Formula & System & Theory & Remark & Breaking O-C bond distance at the TS [Å] & ν$_{imag}$ of the transition state (magnitude, slab frozen) [1/cm] & Transition-state net Bader charge of the adsorbate [e] & Zero-point energy correction to the forward activation energy [eV] \\
\hline
CFO* dissociation to CF* + O* on O/Ru(0001) with an initial coverage of 9.8 O atoms/nm² & cell cross-section 1.02 nm^2 & rev-vdW-DF2 & the barrier may be too high, as the path starts above the reactants' lowest state; the layer rearranges into a higher form than its reference, and a lower one may exist & 1.87 & 548 & -0.80 & -0.05 \\
HCOOH* → CHOH* + O* on EtCp-precovered Rh(111) (1.9 EtCp/nm²) & cell cross-section 1.57 nm^2 & rev-vdW-DF2 & - & 2.06 & 365 & -0.65 & -0.03 \\
dissociation of adsorbed HCOOH into adsorbed CHOH and O on CO-precovered Ir(111) (7.8 CO per nm²) & cell cross-section 1.03 nm^2 & rev-vdW-DF2 & the barrier may be too high, as the path starts above the reactants' lowest state; the layer rearranges into a higher form than its reference, and a lower one may exist & 2.09 & 304 & -0.54 & -0.05 \\